How well do first-principles methods describe CrSi2-type VGe2?

### Lattice constant a
| source | value | notes |
|---|---|---|
| PBEsol | 4.752 Å | calculated |
| r2SCAN | 4.777 Å | calculated |
| expt. | 4.806 Å | C40 (CrSi2 type), metastable, synthesized at high pressure, X-ray powder diffraction |

### Lattice constant c
| source | value | notes |
|---|---|---|
| PBEsol | 6.546 Å | calculated |
| r2SCAN | 6.564 Å | calculated |
| expt. | 6.634 Å | C40 (CrSi2 type), metastable, synthesized at high pressure, X-ray powder diffraction |